hydrogen interstitial defect in a-Sn-Zn-O, Sn/Zn = 1/1 was studied in DFT-r2SCAN (remark: a learned potential made the glass; not checked against measurements; the RPA puts such levels lower in energy), where its standard deviation of ε(+1/-1) across sites (hydride only for q = -1) equals 0.18 eV.